When CsRbAg₆Te₄ (cesium rubidium silver telluride) (C2/m) (+1.6% uniaxial strain parallel to [001]) is calculated with HSE, the calculated smallest direct gap is 2.956 eV, the energy relative to the unstrained cell is 0.335 meV/atom and the uniaxial stress, positive in tension is 0.170 GPa.
We ran B3PW91 on Hf₂Zr₂Se₇Te (Pm) (+1.5% uniaxial strain parallel to [100]) and found that its calculated smallest direct gap is 0.884 eV.
When Sn₃GeO₈ (C222) is calculated with r²SCAN, the calculated smallest direct gap is 2.189 eV.
We ran r²SCAN on Cd₂InSbO₆ (R3) and found that its calculated smallest direct gap is 1.382 eV.
In the lab, InGaO3 (β-Ga2O3 type, C2/m) shows a band gap of 3.3 eV (approximate). When InGaO₃ (indium gallium oxide) (P6₁) is calculated with HSEsol, the calculated smallest direct gap is 3.553 eV.
When C₆F₄I₂ (P2₁/c) (at 0.5 GPa) is calculated with HSE06+D3, the calculated smallest direct gap is 4.028 eV.
Experiment gives As2S3 (phase not stated) a smallest direct gap of 2.9 eV (single crystal, 10 K, strong direct-transition edge, optical absorption). When As2S3 (P-1) is calculated with sX-LDA, the calculated smallest direct gap is 2.613 eV.
We ran r2SCAN+rVV10 on Pb₂CdBr₆ (lead cadmium bromide) (P3̄1m) and found that its calculated smallest direct gap is 3.165 eV.
When Cs5CuAs2 (R-3m) is calculated with r2SCAN+D3(BJ), the calculated smallest direct gap is 1.431 eV.
We ran GW (G0W0@HSE06) on AgI₃ (silver iodide) (R3̄m) and found that its calculated smallest direct gap is 1.568 eV.
We ran HSE on YScCu₂O₄ (yttrium scandium copper oxide) (P3̄m1) and found that its calculated smallest direct gap is 3.989 eV.
When PbGe₂Cl₆ (C2/m) (under uniaxial strain of -3% in the [100] direction, other dimensions fixed) is calculated with r2SCAN+rVV10, the calculated smallest direct gap is 3.128 eV.
We ran LDA on MgGa2SiN4 (Pmm2) and found that its calculated smallest direct gap is 1.670 eV.
We ran HSE06+D3(BJ) on In₃GaS₄ (indium gallium sulfide) (Cm) ((100) in-plane biaxial strain of +2%, no out-of-plane cell relaxation) and found that its calculated smallest direct gap is 1.405 eV.
When CsRbH2 (P4/mmm) (-2.4% biaxial strain in the (110) plane) is calculated with HSE06@PBE, the calculated smallest direct gap is 3.735 eV.
We ran AM05 on La₂TaNbO₈ (lanthanum tantalum niobium oxide) (P2) and found that its calculated smallest direct gap is 3.705 eV.
We ran M06-SX on CdBr₃ (cadmium bromide) (C2) and found that its calculated smallest direct gap is 3.992 eV.
We ran mTASK on MgPb₂SnTe₃S (Pm) and found that its calculated smallest direct gap is 1.272 eV.
We ran HSE on GaBr2I (P63/mmc) and found that its calculated smallest direct gap is 2.036 eV.
We ran GGA-PBEsol on KHSe (P2₁/m) and found that its calculated smallest direct gap is 2.542 eV.
We ran r2SCAN0 on Ga₅AlAs₄Sb₂ (P3m1) (under biaxial strain of +2.4% in the (0001) plane) and found that its calculated smallest direct gap is 0.977 eV.
When pyrite-type GeN2 (Pa-3) (-3% uniaxial strain along [111], other dimensions held) is calculated with r2SCANh, the calculated smallest direct gap is 4.723 eV and the median energy of the optical transitions is 10.28 eV.
When SnZn₅Se₂Te₄ (P3m1) is calculated with HSE, the calculated smallest direct gap is 1.184 eV and the hole mass (harmonic mean over directions) is 0.350 m_e.
We ran HSE on GaAlN₂ (gallium aluminum nitride) (C2/m) and found that its calculated smallest direct gap is 1.402 eV.